B2NP (Cmm2), at 3 GPa
functional: PET-OMAD-S+D3(BJ) (machine-learned potential)
lowest optical phonon frequency at Γ (imaginary shown as negative): -100.1 cm-1